crystal; space group; case; theory; remark; carbon-13 contact hyperfine coupling [MHz]; ¹³C anisotropic hyperfine parameter b (A∥ = a + 2b) [MHz]
carbon (C); Fd3̄m, cubic; vacancy–oxygen defect pair (V_C–O_C), charge +1, spin 1/2, about Cs symmetry, nucleus: C with 4 C at 1.54 to 1.57 Å, 4.39 Å from the atom with the most spin, mean of 2 alike; r2SCAN on HSE06 geometries; "may be spin-contaminated; in a test radical the isotropic part was over 25% off the all-electron value"; -21.7; -3.50